Simulation summary

1. amorphous form of InGaZnO4, Ga atom (bonded to 4 O; 2.99 Å from the defect) at an O vacancy holding one H (charge -1; as H on metal; the missing O was bonded to 1 In and 2 Zn; nearest metals Zn at 1.9 Å, In at 2.2 Å, Zn at 2.4 Å, Ga at 3.0 Å and Zn at 3.5 Å): r²SCAN (remark: not checked against measurements; a learned potential made the glass; metals trap two of the electrons, and in HSE06 such forms are almost never as stable as charge +1; without the cell's charged background, about 0.2 eV higher per unit of positive charge; with the core hole its sign may differ) Ga 1s BE shift (initial state only) vs. mean Ga BE of the defect-free film 0.17 eV, initial-state Ga 1s core-level shift (CLS) from the same atom's binding energy in the pristine structure 0.04 eV